With an optimally tuned hybrid (PBE-based, with a spin-orbit correction), we obtain for AgCoP2Se6 (P-31c) a calculated smallest vertical gap minus fundamental gap at the optimally tuned hybrid level of 0.08 eV.

Calculations on In1 Na1 Se2 (#140) with an optimally tuned hybrid (PBE-based, with a spin-orbit correction) yield a calculated smallest vertical gap minus fundamental gap at the optimally tuned hybrid level of 0.19 eV.

With an optimally tuned hybrid (PBE-based, with a spin-orbit correction), we obtain for LuBi2O4Br (P4/mmm) a calculated smallest vertical gap minus fundamental gap at the optimally tuned hybrid level of 0.50 eV.

Calculations on calcium metaborate (#14) with an optimally tuned hybrid (PBE-based) yield a calculated smallest vertical gap minus fundamental gap at the optimally tuned hybrid level of 0.00 eV, a tuned percentage of short-range HF exchange of 34.9 % and a spatial spread of the Wannier orbital on which the hybrid functional is tuned of 0.86 Å².

Calculations on S6 Sc1 Tb3 (#146) (permittivity: PBEsol) with an optimally tuned hybrid (PBE-based, from PBEsol's permittivity) (remark: 4f levels left out) yield a calculated smallest vertical gap minus fundamental gap at the optimally tuned hybrid level of 0.30 eV, a tuned percentage of short-range HF exchange of 33.0 % and a spatial spread of the Wannier orbital on which the hybrid functional is tuned of 2.16 Å².

Calculations on As1 Cd3 I3 (#8) (permittivity: PBEsol) with an optimally tuned hybrid (PBE-based, from PBEsol's permittivity, with a spin-orbit correction) yield a calculated smallest vertical gap minus fundamental gap at the optimally tuned hybrid level of 0.00 eV.

With an optimally tuned hybrid (PBE-based, with a spin-orbit correction), we obtain for Cu1 Na1 Te1 (#107) a calculated smallest vertical gap minus fundamental gap at the optimally tuned hybrid level of 0.00 eV.

With an optimally tuned hybrid (PBE-based), we obtain for H1 S1 Sc1 (#194) a calculated smallest vertical gap minus fundamental gap at the optimally tuned hybrid level of 0.00 eV, a tuned percentage of short-range HF exchange of 24.1 % and a spatial spread of the Wannier orbital on which the hybrid functional is tuned of 2.34 Å².

Calculations on Ba1 Li2 O8 W2 (#147) with an optimally tuned hybrid (PBE-based, with a spin-orbit correction) yield a calculated smallest vertical gap minus fundamental gap at the optimally tuned hybrid level of 0.00 eV.

With an optimally tuned hybrid (PBE-based, with a spin-orbit correction), we obtain for Ba1 N2 Ti1 (#122) a calculated smallest vertical gap minus fundamental gap at the optimally tuned hybrid level of 0.07 eV.

With an optimally tuned hybrid (PBE-based, with a spin-orbit correction), we obtain for Ba1 Cu1 Sc1 Se3 (#11) a calculated smallest vertical gap minus fundamental gap at the optimally tuned hybrid level of 0.01 eV.

Calculations on ScHf3N5 (Cm) with an optimally tuned hybrid (PBE-based, with a spin-orbit correction) yield a calculated smallest vertical gap minus fundamental gap at the optimally tuned hybrid level of 0.24 eV.

Calculations on F6 Li1 Na1 Si1 (#149) with an optimally tuned hybrid (PBE-based) yield a calculated smallest vertical gap minus fundamental gap at the optimally tuned hybrid level of 0.13 eV, a tuned percentage of short-range HF exchange of 48.3 % and a spatial spread of the Wannier orbital on which the hybrid functional is tuned of 0.89 Å².

Calculations on Li1 O6 Sc1 Si2 (#15) with an optimally tuned hybrid (PBE-based) yield a calculated smallest vertical gap minus fundamental gap at the optimally tuned hybrid level of 0.13 eV, a tuned percentage of short-range HF exchange of 35.4 % and a spatial spread of the Wannier orbital on which the hybrid functional is tuned of 0.90 Å².

Calculations on Rb3SbS3 (P213) with an optimally tuned hybrid (PBE-based, with a spin-orbit correction) yield a calculated smallest vertical gap minus fundamental gap at the optimally tuned hybrid level of 0.09 eV.

Calculations on BeCO3 (P3121) with an optimally tuned hybrid (PBE-based) yield a calculated smallest vertical gap minus fundamental gap at the optimally tuned hybrid level of 0.15 eV, a tuned percentage of short-range HF exchange of 37.5 % and a spatial spread of the Wannier orbital on which the hybrid functional is tuned of 2.00 Å².